With DFT-PBEsol, we obtain for the (10-10) face of rhombohedral CaLa$_{2}$ZrO$_{6}$ (R-3, #148) (film thickness 6.9 Å) an electron affinity χ of 2.04 eV.

Calculations on a sheet of rhombohedral CBiO$_{3}$ (R-3m, #166) (2L) with r2SCAN+rVV10 yield an electron affinity χ of 3.01 eV.

Calculations on the (0001) face of 1T-Li$_{2}$NiO$_{2}$ (film thickness 9.9 Å) with PBEsol+U yield an electron affinity χ of 0.40 eV.

Calculations on a sheet of CdAt$_{2}$ with HSE12 yield an electron affinity χ of 3.50 eV.

Calculations on the (110) surface of AgBiSF2 (Cmcm) (11.0 Å film) with HSE03 yield an electron affinity χ of 3.04 eV.

Calculations on the (010) surface of Ag2In2GeO6 (C2/m) (9.5 Å film) with mBEEF yield an electron affinity χ of 4.09 eV.

Calculations on a (110) film of MgZnTe2 (about 11 Å thick, with Se for the outermost Te) with DFT (LDA) yield an electron affinity χ of 4.10 eV.

Calculations on the (11-20) surface of ZnSe (R3m) (6.0 Å film) with hybrid DFT (HSE06) yield an electron affinity χ of 3.29 eV. In the lab, ZnSe (cubic, F-43m) shows an electron affinity of 4.09 eV.

Calculations on a substitutional Se impurity at the S site (site 1 of 3) in a sheet of InAlS$_{3}$ (1 out of 24) with DFT-PBEsol yield an electron affinity χ of 4.64 eV.

With SCAN+rVV10, we obtain for a sheet of monoclinic HgPtCl$_{6}$ (C2/m, #12) (2L) an electron affinity χ of 5.40 eV.

Calculations on the (001) face of monoclinic TiVO$_{4}$ (C2/m, #12) (film thickness 18.5 Å) with hybrid DFT (HSE06) yield an electron affinity χ of 5.43 eV.

With HSEsol, we obtain for the (110) face of cubic TaOsSb (F-43m, #216) (film thickness 13.1 Å) an electron affinity χ of 4.15 eV.

Calculations on the (11-20) face of rhombohedral La$_{2}$CoNiO$_{6}$ (R-3, #148) (film thickness 10.9 Å) with DFT (r2SCAN) yield an electron affinity χ of 5.11 eV.

With DFT-PBEsol, we obtain for the (110) face of monoclinic PbHfO$_{3}$ (C2/m, #12) (film thickness 7.5 Å) an electron affinity χ of 2.44 eV.

Calculations on the (001) face of cubic IrPTe (P2$_{1}$3, #198) (film thickness 12.0 Å) with DFT (LDA) yield an electron affinity χ of 4.84 eV.

Calculations on the (001) face of orthorhombic GdLuO$_{3}$ (Pnma, #62) (film thickness 11.2 Å) with hybrid DFT (HSE06) yield an electron affinity χ of 1.84 eV.

With N12-SX, we obtain for the (11-20) face of rhombohedral ordered In$_{0.25}$Al$_{0.75}$P$_{0.5}$Sb$_{0.5}$ (R3m, #160) (film thickness 4.2 Å) an electron affinity χ of 3.32 eV.

Calculations on a sheet of monoclinic BiSb$_{3}$Se$_{4}$Te$_{2}$ (Cm, #8) (2L) with r2SCAN+D3(BJ)-ATM (remark: doubtful) yield an electron affinity χ of 4.63 eV.

With SG4, we obtain for a (001) film of Sr$_{2}$NF (thickness: approx. 13 Å) an electron affinity χ of 1.29 eV.

With r2SCAN+D4+SOC, we obtain for the (001) surface of BaSiF6 (Fm-3m) (12.8 Å film) an electron affinity χ of 1.34 eV.

With hybrid DFT (HSE06), we obtain for the (010) face of monoclinic YScTe$_{3}$ (P2$_{1}$/m, #11) (film thickness 8.4 Å) an electron affinity χ of 4.47 eV.

With r2SCAN+D3(BJ), we obtain for the (001) face of orthorhombic Ca$_{2}$CdO$_{3}$ (Immm, #71) (film thickness 10.0 Å) an electron affinity χ of 1.60 eV.

Calculations on a sheet of monoclinic ZrPtSSe$_{3}$ (Pm, #6) (2L) with rVV10 (remark: doubtful) yield an electron affinity χ of 5.00 eV.

Calculations on a sheet of Sn4Se3S5 with DFT (LDA) (remark: doubtful) yield an electron affinity χ of 5.45 eV.